amorphous SiO2 with 4.1 OH per nm², reaction OH* + Hhfac → hfac* + H2O (Hhfac = hexafluoroacetylacetone (enol)), 1.45 nm² cell, gas at 10 Pa | transition-state theory on r2SCAN+rVV10 (remark: this method missed its lab check on sticking probabilities; one patch of a glass that a learned potential made; the slab has a lower form) | log10 of the net rate per site in s⁻¹, ignoring competing reactions (150 °C) -6.2 | log10 of the net rate per site in s⁻¹, ignoring competing reactions (250 °C) -5.7 | log10 of the net rate per site in s⁻¹, ignoring competing reactions (350 °C) -5.4 | log10 of the net rate per site in s⁻¹, ignoring competing reactions (450 °C) -5.1
bare Cu(111) surface, reaction HfCp(NMe2)3 → C11H22HfN3* + H* (by C-H scission; HfCp(NMe2)3 = (cyclopentadienyl)tris(dimethylamido)hafnium) at a full inhibitor layer of hexafluoroacetylacetone (enol) (bound by Hhfac → C5HO2F6* + ½ H2; 2.7 per nm²), 1.48 nm² cell, gas at 10 Pa | transition-state theory on rev-vdW-DF2//r2SCAN+rVV10 (remark: not checked against measurements; an unconfirmed saddle; the inhibitors move aside, over an unknown barrier; with estimated vibrations) | Arrhenius activation energy of the reaction from the adsorbed state (250 °C) 1.33 eV | log10 of the rate constant of the reaction from the adsorbed state in s⁻¹ (250 °C) -0.1 | log10 of the reaction probability per collision (250 °C) -15.2
amorphous Ta2O5 with 4.7 OH per nm², bis(ethylcyclopentadienyl)ruthenium adsorbed on a full inhibitor layer of ethanol (bound by EtOH + OH* → C2H5O* + H2O; 4.7 per nm²), less one molecule per cell,, 1.27 nm² cell | optB88-vdW//r2SCAN+rVV10 (remark: not checked against measurements; one patch of a glass that a learned potential made; the slab has a lower form) | molecular adsorption energy (negative if bound) -1.06 eV
palladium (space group Fm-3m), 1/6[11-2](111) slip, beside an intrinsic fault, as in twinning | DFT (r2SCAN) | slip vector length 1.596 Å
Al(hfac)(CH3) adsorbed on Ru(0001), hfac: hexafluoroacetylacetonate | RPBE//rev-vdW-DF2 (remark: the same calculation in rev-vdW-DF2 missed its lab check) | formation energy (against Al(s), CH4(g), H2O(g), HF(g) and H2(g)) 9.78 eV
IrAl (space group Pm-3m), free-standing 1.05 nm thick (100) film, 7 atomic layers, both faces Al-terminated, 300 K, current along [010] | PBEsol on rescaled r2SCAN geometries (remark: not checked against measurements) | ballistic conductance per width 8.53 G₀/nm | ballistic conductance per cross-sectional area 0.631 ×10¹⁵ S/m² | ratio to the bulk's ballistic conductance per area 1.84 | ratio to the bulk's conductivity (at the same constant relaxation time) 1.15 | share of the ballistic conductance in the majority spin channel 59 %
gas-phase dissociative electron attachment e⁻ + Htriaz → (CH3)2CHNNNH⁻ + iPr, parent molecule: 1,3-diisopropyltriazene | B2GP-PLYP-D3(BJ)//ωB97X-D3(BJ) (remark: not checked against measurements) | thermochemical threshold energy at 0 K 1.33 eV
zinc-blende boron monophosphide, Al interstitial defect, charge +3, no free-carrier scattering | PBEsol (partly with r2SCAN force constants) + T-matrix and Boltzmann transport (remark: the same calculation in r2SCAN missed its lab check on dopants that give free carriers; from a small supercell, whose images affect the defect strongly) | threshold defect concentration (lowering the lattice thermal conductivity at 300 K by 10%) 6.1e+18 cm⁻³ | threshold defect concentration (lowering the lattice thermal conductivity at 300 K by 50%) 9.3e+19 cm⁻³